{"formula": "MnNi3Ga2 intermetallic", "sg": "P-3m1", "case": "biaxially strained by +0.75% in the (0001) plane", "xc": "r²SCAN+rVV10", "net magnetic moment μ [μB per atom]": 0.77}
{"formula": "manganese zinc oxide MnZn3O4", "sg": "P-43m", "xc": "r²SCAN+rVV10", "net magnetic moment μ [μB per atom]": 0.62}
{"formula": "Cu2MoBr6", "sg": "R-3", "case": "+1.2% biaxial strain in the (0001) plane", "xc": "PBEsol+SOC", "net magnetic moment μ [μB per atom]": 0.22}
{"formula": "Co4Ti3Fe intermetallic", "sg": "Im-3m", "xc": "WC", "net magnetic moment μ [μB per atom]": 0.75}